Computed values

When a neutral Te vacancy (site 1 of 5) in Bi3SbSTe5 in Cm (30-atom cell, from the pure elements) is calculated with SCAN+rVV10 (remark: doubtful: it includes the strain energy of another functional's geometry), the defect formation energy is 1.79 eV. When AuPd2La5 in I4/mcm is calculated with GGA-PBEsol, the density of states within about 0.4 eV of the Fermi level is 1.119 states/eV per atom. We ran GGA-PBEsol on Ba incorporated on the Ca sublattice (next to 6 Ge) in InCaGe in P6_3/mmc (substituted fraction x = 1/12) and found that its density of states within about 0.4 eV of the Fermi level is 0.219 states/eV per atom. We ran HSE06 on Br incorporated on the S sublattice in thiospinel FeLu2S4 (substituted fraction x = 1/16) and found that its substitution energy is 0.99 eV. We ran GGA-PBEsol on the (110) face of AuNi2Pt3 in P4/mmm (film thickness 5.8 Å) and found that its work function is 5.50 eV. When a neutral native S interstitial in GaIn3S4Te2 in Cm (30-atom simulation cell, with respect to the elemental phases) is calculated with r²SCAN, the defect formation energy is 0.12 eV. We ran r2SCAN+rVV10 on S incorporated on the O sublattice in ScOF in Pnma (substituted fraction x = 1/16) (remark: doubtful: the cell isn't fully relaxed) and found that its substitution energy is 4.88 eV. We ran HSE06 on SnPb3SSe3 in Amm2 and found that its lattice constant a is 4.294 Å, its lattice constant b is 12.17 Å and its lattice constant c is 8.725 Å. When C incorporated on the N sublattice (next to 2 Hf, 1 Nb and 3 Zr) in NbZr2HfN4 in P2/m (substituted fraction x = 1/16) is calculated with r²SCAN, the substitution energy is 1.25 eV. We ran HSE06 on a neutral P vacancy in BaPd8P2 in C2/m (33-atom cell, from the pure elements) (remark: doubtful: it includes the strain energy of another functional's geometry) and found that its defect formation energy is 3.18 eV. We ran HSE06 on the (010) surface of Cd4ZnTe5 in Cm (9.0 Å film) and found that its electron affinity is 3.52 eV. We ran HSE06 on a neutral vacancy on the N sublattice (next to 2 Sc and 4 Y) in InSc3Y2N6 in P2/m (24-atom simulation cell, with respect to the elemental phases) (remark: doubtful: it includes the strain energy of another functional's geometry) and found that its defect formation energy is 4.07 eV.